Computed values

Calculations on the gas-phase dissociation PCl2(OtBu) → PCl(OtBu) + Cl with B2GP-PLYP-D3(BJ)//ωB97X-D3(BJ) (remark: not checked against measurements) yield a 0 K bond dissociation energy of 3.39 eV.
Calculations on the gas-phase dissociation Ni(iPr-amd) → Ni + iPr-amd (iPr-amd: N,N'-diisopropylacetamidinato) with ωB97M-V//ωB97X-D3(BJ) (remark: not checked against measurements) yield a 0 K bond dissociation energy of 3.30 eV.
Calculations on the gas-phase dissociation HfCpCl2 → HfCpCl + Cl with B2GP-PLYP-D3(BJ)//ωB97X-D3(BJ) (remark: not checked against measurements; a ground state's spin is unsure) yield a 0 K bond dissociation energy of 5.29 eV.
Calculations on the reaction SF6(g) → SF5(g) + F(g) with PBE0-D3(BJ)//ωB97X-D3(BJ) (remark: not checked against measurements) yield a 0 K bond dissociation energy of 4.16 eV.
Calculations on the gas-phase dissociation InMe2(iBu) → InMe2 + iBu with B2GP-PLYP-D3(BJ)//ωB97X-D3(BJ) (remark: not checked against measurements) yield a 0 K bond dissociation energy of 2.56 eV.
With CCSD(T)//ωB97X-D3(BJ), we obtain for the reaction GeH2Br2(g) → GeH2Br(g) + Br(g) (remark: not checked against measurements) a 0 K bond dissociation energy of 3.42 eV.
With PBE0-D3(BJ)//ωB97X-D3(BJ), we obtain for the reaction SiBr4(g) → SiBr3(g) + Br(g) (remark: not checked against measurements) a 0 K bond dissociation energy of 3.68 eV.
With ωB97M-V//ωB97X-D3(BJ), we obtain for the gas-phase dissociation Ge(allyl)Me3 → Ge(allyl)Me2 + CH3 (remark: not checked against measurements) a 0 K bond dissociation energy of 3.42 eV.
Calculations on the gas-phase dissociation Et2S → CH3CH2SCH2 + CH3 (parent molecule: diethyl sulfide) with PBE0-D3(BJ)//ωB97X-D3(BJ) (remark: not checked against measurements) yield a 0 K bond dissociation energy of 3.35 eV.
Calculations on gas-phase Ga(SiH3)2 fragmentation yielding Ga(SiH3) and SiH3 with B2GP-PLYP-D3(BJ)//ωB97X-D3(BJ) (remark: not checked against measurements) yield a 0 K bond dissociation energy of 1.48 eV.
Calculations on gas-phase GaCl2(NH2) fragmentation yielding GaCl2 and NH2 with CCSD(T)//ωB97X-D3(BJ) (remark: not checked against measurements) yield a 0 K bond dissociation energy of 3.78 eV.
Calculations on the gas-phase dissociation InH2(SiMe3) → InH2 + SiMe3 with CCSD(T)//ωB97X-D3(BJ) (remark: not checked against measurements) yield a 0 K bond dissociation energy of 2.70 eV.
Calculations on the gas-phase dissociation ZnCl2(C2H4) → ZnCl(C2H4) + Cl with ωB97M-V//ωB97X-D3(BJ) (remark: not checked against measurements) yield a 0 K bond dissociation energy of 4.29 eV.
Calculations on the gas-phase dissociation Rh(C5Me5) → Rh + C5Me5 with r2SCAN-D4//ωB97X-D3(BJ) (remark: not checked against measurements; a ground state's spin is unsure; an atom's spin-orbit lowering may be too small) yield a 0 K bond dissociation energy of 2.90 eV.
With PBE0-D3(BJ)//ωB97X-D3(BJ), we obtain for the reaction RhF2(OH)(g) → RhF(OH)(g) + F(g) (remark: not checked against measurements) a 0 K bond dissociation energy of 2.96 eV.
Calculations on the gas-phase dissociation Rh(PMe3) → Rh + PMe3 with B2GP-PLYP-D3(BJ)//ωB97X-D3(BJ) (remark: not checked against measurements; a ground state's spin is unsure; an atom's spin-orbit lowering may be too small) yield a 0 K bond dissociation energy of 2.43 eV.
Calculations on the gas-phase dissociation SnMeCl3 → SnCl3 + CH3 with PBE0-D3(BJ)//ωB97X-D3(BJ) (remark: not checked against measurements) yield a 0 K bond dissociation energy of 2.80 eV.
With PBE0-D3(BJ)//ωB97X-D3(BJ), we obtain for the gas-phase dissociation Ta(NtBu)(OH)2 → Ta(OH)2 + NtBu (remark: not checked against measurements; a ground state's spin is unsure) a 0 K bond dissociation energy of 5.73 eV.
With B2GP-PLYP-D3(BJ)//ωB97X-D3(BJ), we obtain for the reaction TaF2Cl3(g) → TaF2Cl2(g) + Cl(g) (remark: not checked against measurements) a 0 K bond dissociation energy of 4.08 eV.
With B2GP-PLYP-D3(BJ)//ωB97X-D3(BJ), we obtain for the gas-phase dissociation SiF3(acac) → SiF3 + acac (acac: acetylacetonato) (remark: not checked against measurements) a 0 K bond dissociation energy of 4.79 eV.
With CCSD(T)//ωB97X-D3(BJ), we obtain for the gas-phase dissociation Hf(NMe2) → Hf + NMe2 (remark: not checked against measurements; an atom's spin-orbit lowering may be too small) a 0 K bond dissociation energy of 4.02 eV.
With ωB97M-V//ωB97X-D3(BJ), we obtain for the gas-phase dissociation Ni(CO)2(OH2) → Ni(CO)(OH2) + CO (remark: not checked against measurements) a 0 K bond dissociation energy of 1.07 eV.
Calculations on the reaction IrHF3(g) → IrF3(g) + H(g) with PBE0-D3(BJ)//ωB97X-D3(BJ) (remark: not checked against measurements) yield a 0 K bond dissociation energy of 2.44 eV.
With ωB97M-V//ωB97X-D3(BJ), we obtain for the reaction CH2FCN(g) → CHFCN(g) + H(g) (parent molecule: fluoroacetonitrile) (remark: not checked against measurements) a 0 K bond dissociation energy of 3.88 eV.